Simulation summary

At the transition-state theory on optB88-vdW//r2SCAN+rVV10 level, the reaction O-H* + Ru(EtCp)2 → O-Ru(EtCp)* + EtCpH (Ru(EtCp)2 = bis(ethylcyclopentadienyl)ruthenium) at a full inhibitor layer of tris(dimethylamino)(methyl)silane (bound by SiMe(NMe2)3 + H* → SiC5H15N2* + C2H7N; 0.7 per nm²) on methylated amorphous SiO2 with 2.8 Si-CH3/nm² and 1.4 OH/nm² (model of SiOCH) (1.45 nm² surface unit cell, gas-phase pressure of 10 Pa) (remark: not checked against measurements; one patch of a glass that a learned potential made; the slab may have a lower form; with estimated vibrations) shows a lg(r_net / s⁻¹) per site, competing pathways excluded, T = 150 °C of -20.6, a lg(r_net / s⁻¹) per site, competing pathways excluded, T = 250 °C of -15.8 and a lg(r_net / s⁻¹) per site, competing pathways excluded, T = 350 °C of -12.6.
At the transition-state theory on rev-vdW-DF2//r2SCAN+rVV10 level, the reaction Mo(CO)6 → MoC6O6(NH2)* (in which the surface's Si-N bond parts, with what it took from the surface in brackets) at a full inhibitor layer of butyltrihydroxysilane (bound by Si(nBu)(OH)3 + NH2* → SiC4H11O3* + NH3; 3.4 per nm²), less one molecule per cell, on amorphous Si3N4 with surface densities of 4.3 NH2 and 4.3 NH per nm² (1.16 nm² surface unit cell, gas-phase pressure of 10 Pa) (remark: not checked against measurements; its edge-sharing tetrahedra may be unusually reactive; one patch of a glass that a learned potential made; the product can fall back, so it assumes a further step that takes 1 s; the reference layer relaxed to a lower form; the slab has a lower form; with estimated vibrations) shows a lg(r_net / s⁻¹) per site, competing pathways excluded, T = 150 °C of -19.9, a lg(r_net / s⁻¹) per site, competing pathways excluded, T = 250 °C of -18.7 and a lg(r_net / s⁻¹) per site, competing pathways excluded, T = 350 °C of -17.8.